Sc3Al3N2O6 in C2/m by MACE-MPA-0 (machine-learned potential) → cell volume per atom 11.0 Å³/atom